Task: estimate the RPBE on r2SCAN geometries result for the recoil ejection of F from the surface of Si0.5Ge0.5(100)-(2 × 1) with singly H-capped dimer atoms and 6.5 × 10¹⁴ cm⁻² of H replaced by F (kick along the outward normal to the F atom, which has 1 F-Si bond to the surface and is outermost, 1.22 nm² cell at 0 K) (remark: not checked against measurements).
Answer: energy to remove a neutral F atom to infinity without relaxation 6.33 eV

Q: What does RPBE on r2SCAN geometries give for the recoil ejection of F from the surface of F-modified Mo(110) (4.8 F nm⁻² added to the bare surface) (kick along the outward normal to the F atom, which has 3 F-Mo bonds to the surface and is outermost, 0.84 nm² cell at 0 K) (remark: the same calculation in r2SCAN missed its lab check on differences between elements' cohesive energies)?
A: The energy to remove a neutral F atom to infinity without relaxation is 4.83 eV.

Q: What does RPBE on r2SCAN geometries give for the recoil ejection of HfF from the surface of hydroxylated monoclinic HfO2(001), with 7.6 bridging OH per nm², then modified (OH replaced by F: 5.7 per nm²) (kick along the outward normal to the group HfF as a whole with ligands that it shared with its neighbours, which has 4 Hf-O, 1 Hf-F and 1 F-Hf bonds to the surface and whose Hf lies 1.16 Å below the highest atom, 1.06 nm² cell at 0 K) (remark: not checked against measurements)?
A: The unrelaxed removal energy of neutral HfF (all atoms fixed) is 18.04 eV.

Task: estimate the PBEsol on r2SCAN geometries result for the recoil ejection of GaCl from the surface of rearranged form of bare β-Ga2O3(010), then modified (O replaced by 2 Cl: 0.7 per nm²) (kick along the outward normal to the group GaCl as a whole with ligands that it shared with its neighbours, which has 3 Ga-O and 1 Cl-Ga bonds to the surface and whose Ga lies 0.93 Å below the highest atom, 1.37 nm² cell at 0 K) (remark: not checked against measurements).
Answer: unrelaxed removal energy of neutral GaCl (all atoms fixed) 7.85 eV

Task: estimate the r2SCAN result for the recoil ejection of Zn from the surface of reconstructed a-InGaZnO4 surface with OH, where Cl has displaced OH at 3.4 per square nanometre (kick along the outward normal to the Zn atom, which has 3 Zn-O and 1 Zn-Cl bonds to the surface and lies 1.79 Å below the highest atom, 1.16 nm² cell at 0 K) (remark: not checked against measurements; a learned potential made the glass).
Answer: energy to remove a neutral Zn atom to infinity without relaxation 7.68 eV

Task: estimate the r2SCAN+rVV10 on r2SCAN geometries result for the recoil ejection of AlF from the surface of AlN(0001) with 75% of a monolayer of F, counted per top Al atom (kick along the outward normal to the group AlF as a whole, which has 3 Al-N bonds to the surface and whose Al lies 1.67 Å below the highest atom, 1.00 nm² cell at 0 K) (remark: not checked against measurements).
Answer: unrelaxed removal energy of neutral AlF (all atoms fixed) 9.72 eV

Q: What does RPBE on r2SCAN geometries give for the recoil ejection of H from the surface of pristine Si(100) in the p(2×2) buckled-dimer reconstruction after an uptake of 3.4 HCl nm⁻² (kick along the outward normal to the H atom, which has 1 H-Si bond to the surface and lies 0.52 Å below the highest atom, 1.18 nm² cell at 0 K) (remark: the same calculation in r2SCAN missed its lab check on differences between elements' cohesive energies)?
A: The energy to remove a neutral H atom to infinity without relaxation is 3.36 eV.

Task: estimate the r2SCAN+rVV10 on r2SCAN geometries result for the recoil ejection of H from the surface of pristine Ge(100) in the p(2×2) buckled-dimer reconstruction after an uptake of 4.7 HCl nm⁻² (kick along the outward normal to the H atom, which has 1 H-Ge bond to the surface and lies 0.50 Å below the highest atom, 1.28 nm² cell at 0 K) (remark: the same calculation in r2SCAN missed its lab check on differences between elements' cohesive energies).
Answer: energy to remove a neutral H atom to infinity without relaxation 3.27 eV

Q: What does r2SCAN give for the recoil ejection of O from the surface of initially bare cubic TaN(100), then modified (added O: 7.8 per nm²) (kick along the outward normal to the O atom, which has 2 O-Ta bonds to the surface and is outermost, 0.77 nm² cell at 0 K) (remark: not checked against measurements; r2SCAN probably overstates the slab's magnetism)?
A: The energy to remove a neutral O atom to infinity without relaxation is 9.46 eV.

Q: What does r2SCAN+rVV10 on r2SCAN geometries give for the recoil ejection of MgF from the surface of (100) surface of MgO, initially bare, where 11.4 O per nm² are each replaced by 2 F (kick along the outward normal to the group MgF as a whole with ligands that it shared with its neighbours, which has 4 Mg-F and 1 F-Mg bonds to the surface and whose Mg lies 0.45 Å below the highest atom, 1.41 nm² cell at 0 K) (remark: not checked against measurements)?
A: The unrelaxed removal energy of neutral MgF (all atoms fixed) is 10.87 eV.

Q: What does PBEsol on r2SCAN geometries give for the recoil ejection of AlCl from the surface of Cl-modified Al(110) (1.1 Cl nm⁻² added to the bare surface) (kick along the outward normal to the group fragment of 1 Al and 1 Cl as a whole, which has 7 Al-Al bonds to the surface and whose Al lies 2.15 Å below the highest atom, 0.90 nm² cell at 0 K) (remark: the same calculation in r2SCAN missed its lab check on differences between elements' cohesive energies)?
A: The frozen-atom removal energy (to take neutral fragment of 1 Al and 1 Cl far away with every atom frozen) is 2.49 eV.

Q: What does r2SCAN+rVV10 on r2SCAN geometries give for the recoil ejection of Mo from the surface of bare β-Mo2N(001) (kick along the outward normal to the Mo atom, which has 2 Mo-N bonds to the surface and lies 0.43 Å below the highest atom, 1.44 nm² cell at 0 K) (remark: not checked against measurements)?
A: The energy to remove a neutral Mo atom to infinity without relaxation is 8.00 eV.

Q: What does r2SCAN give for the recoil ejection of SiO(CH3) from the surface of α-cristobalite SiO2(101) with 4.9 OCH3 per nm² (kick along the outward normal to the group SiO(CH3) as a whole, which has 3 Si-O bonds to the surface and whose Si lies 3.33 Å below the highest atom, 1.63 nm² cell at 0 K) (remark: not checked against measurements)?
A: The unrelaxed removal energy of neutral SiO(CH3) (all atoms fixed) is 15.98 eV.

Task: estimate the r2SCAN+rVV10 on r2SCAN geometries result for the recoil ejection of NH from the surface of GaN(10-10) terminated by one OH per surface Ga atom and one H per surface N atom (kick along the outward normal to the group NH as a whole, which has 3 N-Ga bonds to the surface and whose N lies 2.22 Å below the highest atom, 0.99 nm² cell at 0 K) (remark: not checked against measurements).
Answer: unrelaxed removal energy of neutral NH (all atoms fixed) 6.72 eV

Task: estimate the RPBE on r2SCAN geometries result for the recoil ejection of Cu from the surface of O-modified Cu(111) (6.1 O nm⁻² added to the bare surface) (kick along the outward normal to the Cu atom, which has 9 Cu-Cu and 1 Cu-O bonds to the surface and lies 1.13 Å below the highest atom, 0.66 nm² cell at 0 K) (remark: the same calculation in r2SCAN missed its lab check on differences between elements' cohesive energies).
Answer: energy to remove a neutral Cu atom to infinity without relaxation 3.75 eV